| Crystal | Case | Method | Remark | ν_res for phonon scattering [THz] |
|---|---|---|---|---|
| gallium(III) arsenide (GaAs) | boron substituting for gallium, neutral | r2SCAN + T-matrix | not checked against measurements | 3.7 |